Ru_Mo substitutional defect at the (114) symmetric [1-10]-tilt grain boundary in C11b MoSi2, substituting for Mo 0.5 Å from the boundary plane, one solute atom per 0.81 nm² / r2SCAN (remark: not checked against measurements) / segregation energy from a substitutional site in bulk MoSi2 (negative if bound) -0.44 eV
Cl replacing Si at the coincidence heterointerface of the tetragonal polymorph of MoSi2, (110) face, and the N-terminated (0001) face of WC-prototype TaN, one solute atom per 0.71 nm², matched at 4:9 surface cells, rotated by 0.1°, TaN strained by 2.8% and 2.5% / PBEsol (remark: not checked against measurements; an idealized interface, with no sites tried inside the TaN) / segregation energy from a substitutional site in bulk MoSi2 (negative if bound) (most stable site) -2.47 eV
Co_Si substitution at the coincidence-site-lattice interface between tetragonal MoSi2(110) and β-Si3N4(0001), one solute atom per 0.53 nm², matched at 3:1 surface cells, rotated by 29.9°, Si3N4 strained by 3.1% and 2.8% / PBEsol (remark: not checked against measurements; an idealized interface, with no sites tried inside the Si3N4) / segregation energy from a substitutional site in bulk MoSi2 (negative if bound) (most stable site) -1.28 eV